Al$_{7}$GaTe$_{3}$Se$_{3}$S$_{2}$ (Pm); PBE+D4 (remark: doubtful: it includes the strain energy of another functional's geometry); heat of formation -0.5 eV per atom
ScAlP$_{2}$ (P3m1), (11$\bar{2}$0) face, 4.0 Å film; DFT-PBEsol; average distance from each atom to its closest neighbor 2.349 angstrom; film thickness measured between the outermost atomic centers 2.271 angstrom; shortest interatomic distance d$_{min}$ 2.301 angstrom
W2MoN3 (P-6m2), Se substituting for N (next to 6 W), under +2% of biaxial strain in the (0001) plane, 1 in 12; DFT-PBEsol; DOS near E$_{F}$ (about ±0.4 eV) 0.509 states/eV per atom
W3S4Se2 (Cm), sheet, 1 layer; optB88-vdW; m$_{e}$* 0.35 m0
ordered CdS$_{0.5}$Se$_{0.5}$ (Pmc2$_{1}$), (010) face, 14.6 Å film; DFT-PBEsol; average distance from each atom to its closest neighbor 2.543 angstrom; film thickness measured between the outermost atomic centers 12.67 angstrom; shortest interatomic distance d$_{min}$ 2.511 angstrom
SnSi$_{2}$O$_{6}$ (C222); PBE0@PBE; theoretical bandgap 5.9 eV
Zn2PBr (P3m1), As substituting for P, 1 in 9; DFT-r2SCAN; ΔE$_{sub}$ 0.2 eV
LaSi$_{2}$TaO$_{8}$ (I$\bar{4}$m2); DFT-PBE (remark: doubtful); directionally averaged hole effective mass (harmonic mean) 1.354 m0
Al$_{3}$BAs$_{4}$ (P3m1), oxygen incorporated on the arsenic sublattice (site 4 of 4), 1 in 16; DFT-r2SCAN (remark: doubtful); ΔE$_{sub}$ -1.4 eV
ordered Si$_{0.5}$Ge$_{0.5}$ (Cm), bismuth incorporated on the germanium sublattice (next to 1 Ge and 3 Si), under -1% of biaxial strain in the (10-10) plane ({211} on the underlying cubic axes), 1 in 27; DFT-PBEsol; lattice parameter along the a axis 6.882 angstrom; cell length b 3.892 angstrom; c-axis lattice parameter 9.521 angstrom; average distance from the dopant site to its 4 nearest neighbors 2.636 angstrom; ΔV$_{atom}$/V$_{atom}$ 0.888 %
Ge$_{2}$Si (C2/m), (100) face, 12.0 Å film, hydrogen-capped; DFT-PBE; theoretical smallest direct gap 1.017 eV
ordered Sn$_{0.75}$Ge$_{0.25}$O$_{2}$ (Pmmm), phosphorus incorporated on the oxygen sublattice (site 1 of 4), 1 in 16; mBJ; total spin magnetic moment of the cell 1 Bohr magnetons; maximum local spin moment 0.449 Bohr magnetons